Simulation summary

According to r2SCAN, of the electrons alone, at long wavelengths, Na2Pt(OH)6 (P-3) has a birefringence of 0.145 and a refractive index of 1.738.

At the Boltzmann equation in the hybrid HSE06 level, TlCuHfSe3 (Cmcm) shows a share of the lattice thermal conductivity that is tunnelling between modes at 300 K by the Boltzmann equation in HSE06 of 20.41 %, a ratio of the best direction's lattice thermal conductivity to the worst's at 300 K by the Boltzmann equation in HSE06 of 4.50, a lattice thermal conductivity in its worst direction at 300 K by the Boltzmann equation in HSE06 of 0.25 W/(m K), a mean width of the phonons, as a share of their frequency, at 300 K by the Boltzmann equation in HSE06 of 6.76 % and a mean lattice thermal conductivity in HSE06 at 300 K of 0.759 W/(m K).